Task: estimate the RPBE//rev-vdW-DF2 result for dissociation of adsorbed Mo(CH$_{3}$) into Mo* and CH$_{3}$* on Mo(321) (remark: no saddle, as the path falls straight to the products).
Answer: energy of the proposed path's top above the adsorbed reactant 0.04 eV

Q: What does one-shot HSE06 on r2SCAN+rVV10 orbitals and geometries give for a free-standing Hf$_{0.5}$Zr$_{0.5}$O$_{2}$ slab (parent phase: polar orthorhombic Pca21, orientation: (101), cation layers: 7) (polar c axis, layer-by-layer Hf/Zr ordering, no adsorbates) (remark: not checked against measurements; includes the effect of the field from its faces' net charge)?
A: The excess energy per surface area (mean of both faces, relative to the crystal) is 1.784 J/m² and the energy relative to the bulk monoclinic (P21/c) phase is 651.5 meV per cation.

Task: estimate the r2SCAN+rVV10 result for the band of the Si-H stretch of SiH bonded to three Si (4 modes per cell) on OH/H-terminated Si(100)-(2×1) (one of each per dimer, all OH on the same side of the dimer row) (computational cell 1.2 nm² in area) (remark: not checked against measurements; this method's intensities are noisy on Si and Ge, and weak ones by twofold or more).
Answer: infrared intensity (per cell, field normal to the surface) 80 km/mol

Task: estimate the r2SCAN result for the Ta-Cl pair (Ta on Cu's site and Cl on Cu's site) in Cu [Fm-3m] (108-site supercell, 4.01 Å apart, on lattice sites 3.57 Å apart, sharing no host neighbours) (remark: this method missed its lab check on indium's pairs in Cu and Ag; the interaction reaches far, so further shells and periodic images may matter).
Answer: binding energy (positive if they attract) -0.147 eV

Task: estimate the r2SCAN+rVV10 result for the reaction Si-CH3 + H2 → Si-H + CH4 of one molecule with one Si-CH3 bond in hydrogenated amorphous silicon carbide (a-SiC:H, 42 at.% H, Si$_{40}$C$_{44}$H$_{60}$ cell) (at one 1.88 Å bond picked as typical, with the attacked Si bonded to 4 C, and the leaving C to 3 H and 1 Si at angles of 109°, 112° and 113° to the bond, before the molecule comes) (remark: the glass is a bond-switching model).
Answer: Bader charge of the attacked Si 2.74 e and Bader charge of the leaving C -0.73 e

Task: estimate the HSE06//r2SCAN+rVV10 result for the reaction O(surface) + 2 HBr(g) → 2 Br(surface) + H2O(g) on rutile TiO$_{2}$ with 1.7 substitutions per nm² (2 Br for one O) on its originally clean (110) facet (periodic surface cell, 1.15 nm² in area) (remark: not checked against measurements; a rebuilt layer, which a real surface needn't reach; sensitive to the slab's thickness).
Answer: mean reaction energy (from zero up to this coverage) -0.86 eV and mean reaction energy (from 0.9 per nm² up to this coverage) -0.75 eV

Q: What does ωB97X-D3(BJ) give for gaseous SnMeBr⁺ (doublet, cation of: bromo(methyl)tin)?
A: The Sn-C distance is 2.199 Å, the Sn-Br distance is 2.393 Å and the Br-Sn-C angle is 112 degrees.

Task: estimate the r2SCAN+rVV10 result for a top Cd atom (originally bonded to 7 F) carrying 1 Cl (the surface has 1 F fewer) on CdF$_{2}$(111) (periodic surface cell, 1.50 nm² in area).
Answer: Bader charge of the Cd atom 1.48 e, outward displacement of the Cd atom 0.02 Å, length of the Cd atom's shortest bond to the surface 2.29 Å and number of the Cd atom's remaining bonds to the surface 6